Computed values

| Compound | Symmetry | Method | Remark | Result |
|---|---|---|---|---|
| Ti2NbRu | Fm-3m | DFT-r2SCAN | the magnetic order is undecided | magnetic moment 0.15 μB per atom |
| Cs2BaGe4 | P3m1 | DFT-r2SCAN | - | magnetic moment 0.00 μB per atom |
| CdFeF4 | C2/c | r²SCAN+U | the magnetic order is undecided | magnetic moment 0.67 μB per atom |
| Li2Cu(CN)3 | R3m | DFT-r2SCAN | - | volume 13.0 Å³ per atom |
| CeIrAl4Si2 | P4/mmm | DFT-r2SCAN | - | magnetic moment 0.00 μB per atom |
| RuReO4 | I41md | DFT-r2SCAN | - | density 9.08 g/cm³; cohesive energy 5.59 eV/atom; states at Fermi level 0.468 per eV per atom |
| ZnSc2SeS3 | R-3m | r²SCAN+D3 | - | magnetic moment 0.00 μB per atom |
| TiVNi2Si2 | P21/m | DFT-r2SCAN | - | largest atomic moment 1.15 μB; magnetisation 0.00 T; size of the spin polarisation at Fermi level 0.0 %; lead of parallel spins over the best other order -27 meV per magnetic atom |